DFT results

Formula	Symmetry	Method	Remark	Enthalpy of mixing ΔH_mix from the F-43m end members SiC and WC [meV/atom]
C2 Si1 W1	P-4m2	DFT (PBE)	doubtful: the cell and its end members may not have kept one structure	320.9